DFT results

Within PET-OMAD-S (machine-learned potential), La2CP3 in Imm2 (using the La2B3C cell parameters) is found to have a frequency of the lowest Γ-point optical mode (negative values denote imaginary frequencies) of -445.2 cm-1.
Ta2NbCN2 in Pm (sheared by +3% between the [100] and [010] axes) was studied in DFT-HSE06, where its mean density of states in a window of roughly ±0.2 eV centred on E_F equals 0.167 states/eV per atom, its strain energy per atom equals 5.385 meV atom⁻¹ and its shear stress equals 4.925 GPa.
Within DFT-PBEsol, Ca2PoTe in P4/mmm is found to have a highest phonon frequency at q = 0 for the cell used in the calculation of 169.7 cm-1 and a ΔH_mix relative to CaPo (Fm-3m) and CaTe (Fm-3m) of 5.917 meV atom⁻¹.
GeSi3 in Pmmn (+3% biaxial strain in the (001) plane) was studied in DFT-r2SCAN, where its cell parameter a equals 4.000 Å, its unit-cell edge length b equals 8.004 Å, its c equals 5.364 Å, its mass density equals 3.034 g/cc, its mean nearest-neighbour (NN) spacing equals 2.391 Å and its shortest bond length from Ge to its first coordination sphere equals 2.425 Å.
Within DFT-r2SCAN, Y3TiRu4 in P4/mmm (remark: doubtful) is found to have a mean density of states in a window of roughly ±0.2 eV centred on E_F of 0.615 states/eV per atom.
MoVS4 in P2/m was studied in rVV10 (remark: without LO-TO splitting), where its top zone-centre optical mode equals 408 cm-1.
Within DFT (LDA), Y3Hg2Ga in P4/mmm is found to have a formation enthalpy of -0.65 eV atom⁻¹.
Within DFT-r2SCAN, LuZnAsO in P4/nmm (remark: without LO-TO splitting) is found to have a top zone-centre optical mode of 531 cm-1.
LuNi4Ge in F-43m (using the LuNi4Sn cell parameters) was studied in DFT-HSE06, where its mean density of states in a window of roughly ±0.2 eV centred on E_F equals 0.530 states/eV per atom.
Sb4Se4Br3Cl in Cm was studied in r2SCAN+D3(BJ), where its formation enthalpy equals -0.56 eV atom⁻¹.
TiMoGeSi3 in C2 was studied in AM05, where its mean density of states in a window of roughly ±0.2 eV centred on E_F equals 0.397 states/eV per atom.
Within vdW-DF2, Sr3Bi2O8 in R-3m is found to have a volume per atom of 18.6 Å^3/atom.